{"compound": "intermetallic Zr2PdAuGa2", "space_group": "P3m1", "system": "ordered P3m1 structure with 50% unlike-atom pairs", "method": "HSE06", "remark": "doubtful: it includes the strain energy of another functional's geometry", "configurational energy relative to the ordered P-3m1 structure containing 25% unlike pairs [meV per atom]": 6.848}
{"compound": "RbTlAg2Te2 (rubidium thallium silver telluride)", "space_group": "Pmma", "system": "ordered P2/m structure with 50% unlike-atom pairs", "method": "PET-OMAD-S (machine-learned potential)", "remark": "doubtful: a label or description may not fit the structure that was computed", "configurational energy relative to the ordered P-3m1 structure containing 25% unlike pairs [meV per atom]": 18.79}